Computed values

| formula | space group | system | experiment | method | remark | result |
|---|---|---|---|---|---|---|
| Eu$_2$Zn$_7$Al | P-4m2, #115 | uniaxial strain ∥ [110]: +2% | - | PBEsol | - | spin polarisation near the Fermi level 57.33 %; largest spin moment on one atom 6.736 μB; uniaxial stress, positive in tension 1.212 GPa |
| O | I4/mmm | at 2 GPa | - | LDA | - | density of states within about 0.2 eV of the Fermi level 0.335 states/eV per atom; mean Fermi velocity 6.312 10⁵ m/s |
| TiRuAl2 | F-43m | +2.25% biaxial strain in the (111) plane | - | QSGW | - | calculated smallest direct gap 0.739 eV |
| KB$_2$AsO$_6$ | R-3, #148 | - | - | HSE06 | - | elastic constant C33 68.66 GPa; elastic constant C44 21.02 GPa; Poisson's ratio (Hill average) 0.235; longitudinal speed of sound in a polycrystal 6.420 km/s; transverse speed of sound in a polycrystal 3.778 km/s; elastic Debye temperature 550.6 K |
| Nb$_2$N | I4$_1$/amd, #141 | - | Nb2N (phase not stated): band gap = 0 eV (a metal, no gap) | vdW-DF-cx | - | calculated band gap 0.0 eV |
| HfZrSbAs | P63mc | - | - | MS2 | - | calculated band gap 0.0 eV |
| ordered Mg$_{0.2}$Hg$_{0.8}$S$_{0.2}$Te$_{0.8}$ | I-4m2, #119 | - | - | r2SCAN | - | energy of formation -0.3 eV per atom |
| ordered Cs$_2$AgAs$_{0.5}$Sb$_{0.5}$ | Amm2, #38 | - | - | mBJ | doubtful | mean electron mass 0.56 electron masses |
| Ba$_2$NiGe$_2$O$_7$ | P-42$_1$m, #113 | - | - | PBEsol | - | net moment 0.2 μB per atom |
| Ta$_2$Ni | I4/mmm, #139 | - | - | HSE06 | - | density of states within about 0.2 eV of the Fermi level 0.691 states/eV per atom; mean Fermi velocity 5.858 10⁵ m/s |
| Ru$_2$Ni$_4$CoCu | C222, #21 | keeping the Ru$_2$Ir$_4$CoCu lattice | - | r2SCAN | - | density of states within about 0.2 eV of the Fermi level 0.934 states/eV per atom; spin polarisation near the Fermi level -54.91 %; largest spin moment on one atom 2.073 μB |
| C$_{14}$H$_{16}$N$_2$O$_6$ | P-1, #2 | under 4 GPa pressure | - | rVV10 | doubtful: the cell isn't fully relaxed; without LO-TO splitting | top optical phonon 3532 cm⁻¹ |
| Ti$_3$W$_2$Rh | I4/mmm, #139 | I4/mmm configuration, 67% heteroatomic pairs | - | r2SCAN | - | density 11.02 g/cm³; mean distance to the nearest neighbour 2.695 Å; lattice constant a 4.433 Å; lattice constant c 18.84 Å |
| Hf$_2$Ir$_2$Co$_2$ZnIn | P-4m2, #115 | - | - | r2SCAN | - | volume 15 Å³ per atom |
| Zn$_5$HgSe$_3$Te$_3$ | P3m1, #156 | - | - | HSE12 | - | calculated band gap 1.5 eV |
| YGaO3 | Pm-3m | - | - | MACE-MPA-0 (machine-learned potential) | - | longitudinal speed of sound in a polycrystal 7.192 km/s; transverse speed of sound in a polycrystal 3.925 km/s; elastic Debye temperature 580.1 K |
| In4SnSe8 | R3m | - | - | HSE12s | - | calculated band gap 0.5 eV |
| MgCr$_5$Se$_8$ | F-43m, #216 | - | - | PET-OMat-S (machine-learned potential) | - | longitudinal speed of sound in a polycrystal 4.230 km/s; transverse speed of sound in a polycrystal 1.822 km/s; elastic Debye temperature 219.2 K |
| GeBi$_2$Sb$_2$Te$_7$ | P-3m1, #164 | - | - | LDA | - | hole mass (harmonic mean over directions) 0.112 m_e; shear modulus (Hill average) 29.15 GPa; Young's modulus (Hill average) 71.60 GPa; elastic constant C11 89.55 GPa; elastic constant C12 20.03 GPa |
| Sr$_2$HfMoO$_6$ | Fm-3m, #225 | - | - | LDA | - | energy of formation -3.4 eV per atom |
| CdSiCl$_6$ | R-3, #148 | - | - | PET-MAD-S 1.6 (machine-learned potential) | - | elastic constant C44 19.61 GPa; Poisson's ratio (Hill average) 0.267; longitudinal speed of sound in a polycrystal 4.252 km/s; transverse speed of sound in a polycrystal 2.397 km/s; elastic Debye temperature 282.9 K |
| Cd3Zn3Se5Te | P3m1 | +0.8% biaxial strain in the (0001) plane | - | Stillinger-Weber (force field) | - | volume 26 Å³ per atom |
| BaFeRhO$_6$ | P312, #149 | under 1.5 GPa pressure | - | MACE-MPA-0 (machine-learned potential) | - | volume 15 Å³ per atom |
| Y$_3$GaSe$_2$ | Immm, #71 | - | - | r2SCAN | - | density of states within about 0.2 eV of the Fermi level 0.204 states/eV per atom |